First-principles data

VWPd4(101) surface [#123], 10.6 Å thick layer by DFT-HSE06 (remark: doubtful: it includes the strain energy of another functional's geometry) -> surface energy σ 1.6 J m⁻²
ordered In0.25Ga0.75P0.375As0.625 [#1], neutral indium-on-gallium antisite (site 3 of 6), supercell size: 32 atoms, reference: pure elements by DFT-HSE06 (remark: doubtful: it includes the strain energy of another functional's geometry) -> E_form 0.4 eV
AgIn8(100) surface [#139], 19.6 Å thick layer by r2SCAN+rVV10 -> WF 4.0 eV
Ti6MoCo5(010) surface [#65], 18.8 Å thick layer by DFT-HSE06 -> density of electronic states g(E) within roughly 0.2 eV on either side of the Fermi level 0.502 states/eV per atom